Computed values

## monoclinic MnAsTe<sub>4</sub> in P2/m, no. 10
r²SCAN+rVV10 results
G-modulus: 11.0 GPa
elastic modulus: 29.7 GPa
Poisson's ratio ν: 0.35
ρ<sub>calc</sub>: 6.40 g/cm³
bulk modulus: 29.6 GPa
universal anisotropy index A^U: 2.3

## monoclinic Na<sub>3</sub>Sc<sub>2</sub>InSe<sub>6</sub> in C2/m, no. 12
r²SCAN results
cell volume per atom: 23.4 Å3/atom